{"compound": "TiVPtZn", "space_group": "F4̄3m", "method": "r2SCAN", "remark": "metallic, and in good metals electrons carry most of the heat", "B/G": 1.88, "longitudinal wave speed cL [km s⁻¹]": 5.40, "vt [km s⁻¹]": 3.01, "average sound speed v_avg [km s⁻¹]": 3.36, "ΘD [K]": 408, "κph,min [W m-1 K-1]": 1.1}
{"compound": "magnesium selenide", "space_group": "Pmmn", "method": "r²SCAN+rVV10", "B/G": 2.58, "longitudinal wave speed cL [km s⁻¹]": 3.94, "vt [km s⁻¹]": 1.99, "average sound speed v_avg [km s⁻¹]": 2.23, "ΘD [K]": 219, "κph,min [W m-1 K-1]": 0.48}
{"compound": "Ti₄VSiSb₂", "space_group": "I4/mcm", "method": "r2SCAN", "remark": "metallic, and in good metals electrons carry most of the heat", "B/G": 1.73, "longitudinal wave speed cL [km s⁻¹]": 6.00, "vt [km s⁻¹]": 3.43, "average sound speed v_avg [km s⁻¹]": 3.81, "ΘD [K]": 442, "κph,min [W m-1 K-1]": 1.1}
{"compound": "C₃₄H₃₂N₄O₈Zn₂", "space_group": "P1̄", "method": "r²SCAN+rVV10", "B/G": 2.13, "longitudinal wave speed cL [km s⁻¹]": 3.94, "vt [km s⁻¹]": 2.11, "average sound speed v_avg [km s⁻¹]": 2.36, "ΘD [K]": 336, "κph,min [W m-1 K-1]": 1.0}
{"compound": "La₄Ti₃O₈S₄", "space_group": "C2", "method": "r2SCAN", "B/G": 1.86, "longitudinal wave speed cL [km s⁻¹]": 5.64, "vt [km s⁻¹]": 3.16, "average sound speed v_avg [km s⁻¹]": 3.52, "ΘD [K]": 414, "κph,min [W m-1 K-1]": 1.0}
{"compound": "Ba₃MnMo₂O₉", "space_group": "C2", "method": "r²SCAN+U", "B/G": 1.87, "longitudinal wave speed cL [km s⁻¹]": 5.93, "vt [km s⁻¹]": 3.31, "average sound speed v_avg [km s⁻¹]": 3.68, "ΘD [K]": 457, "κph,min [W m-1 K-1]": 1.2}
{"compound": "Ca3Bi2O", "space_group": "Cmcm", "method": "r²SCAN+rVV10", "remark": "metallic, and in good metals electrons carry most of the heat", "B/G": 1.76, "longitudinal wave speed cL [km s⁻¹]": 3.71, "vt [km s⁻¹]": 2.11, "average sound speed v_avg [km s⁻¹]": 2.34, "ΘD [K]": 234, "κph,min [W m-1 K-1]": 0.50}
{"compound": "CeIrGe", "space_group": "Pnma", "method": "r2SCAN", "remark": "metallic, and in good metals electrons carry most of the heat", "B/G": 3.15, "longitudinal wave speed cL [km s⁻¹]": 3.95, "vt [km s⁻¹]": 1.87, "average sound speed v_avg [km s⁻¹]": 2.10, "ΘD [K]": 232, "κph,min [W m-1 K-1]": 0.59}
{"compound": "GdNiGa₄", "space_group": "Cmcm", "method": "r2SCAN", "remark": "metallic, and in good metals electrons carry most of the heat", "B/G": 1.80, "longitudinal wave speed cL [km s⁻¹]": 4.54, "vt [km s⁻¹]": 2.57, "average sound speed v_avg [km s⁻¹]": 2.86, "ΘD [K]": 331, "κph,min [W m-1 K-1]": 0.81}
{"compound": "Rb2FeI4", "space_group": "P21", "method": "r²SCAN+U+rVV10", "B/G": 2.57, "longitudinal wave speed cL [km s⁻¹]": 2.00, "vt [km s⁻¹]": 1.01, "average sound speed v_avg [km s⁻¹]": 1.14, "ΘD [K]": 96, "κph,min [W m-1 K-1]": 0.18}
{"compound": "Sc₃PtC", "space_group": "Imma", "method": "r2SCAN", "remark": "metallic, and in good metals electrons carry most of the heat", "B/G": 2.19, "longitudinal wave speed cL [km s⁻¹]": 5.46, "vt [km s⁻¹]": 2.90, "average sound speed v_avg [km s⁻¹]": 3.25, "ΘD [K]": 373, "κph,min [W m-1 K-1]": 0.93}
{"compound": "La₃N₂Se", "space_group": "P3̄m1", "method": "r2SCAN", "remark": "metallic, and in good metals electrons carry most of the heat", "B/G": 1.93, "longitudinal wave speed cL [km s⁻¹]": 5.13, "vt [km s⁻¹]": 2.84, "average sound speed v_avg [km s⁻¹]": 3.16, "ΘD [K]": 338, "κph,min [W m-1 K-1]": 0.78}
{"compound": "La₆Bi₅Se", "space_group": "C2/m", "method": "r²SCAN+rVV10", "remark": "metallic, and in good metals electrons carry most of the heat", "B/G": 1.75, "longitudinal wave speed cL [km s⁻¹]": 3.57, "vt [km s⁻¹]": 2.03, "average sound speed v_avg [km s⁻¹]": 2.26, "ΘD [K]": 206, "κph,min [W m-1 K-1]": 0.40}
{"compound": "La3Rh8Au", "space_group": "R-3m", "method": "r2SCAN", "remark": "metallic, and in good metals electrons carry most of the heat", "B/G": 3.24, "longitudinal wave speed cL [km s⁻¹]": 4.43, "vt [km s⁻¹]": 2.07, "average sound speed v_avg [km s⁻¹]": 2.34, "ΘD [K]": 263, "κph,min [W m-1 K-1]": 0.68}
{"compound": "Y₆ZrO₁₂", "space_group": "R3̄", "method": "r2SCAN", "B/G": 2.15, "longitudinal wave speed cL [km s⁻¹]": 7.05, "vt [km s⁻¹]": 3.78, "average sound speed v_avg [km s⁻¹]": 4.22, "ΘD [K]": 524, "κph,min [W m-1 K-1]": 1.4}
{"compound": "Zr₆CuGa₂", "space_group": "P6̄2m", "method": "r2SCAN", "remark": "metallic, and in good metals electrons carry most of the heat", "B/G": 2.17, "longitudinal wave speed cL [km s⁻¹]": 5.13, "vt [km s⁻¹]": 2.74, "average sound speed v_avg [km s⁻¹]": 3.07, "ΘD [K]": 335, "κph,min [W m-1 K-1]": 0.80}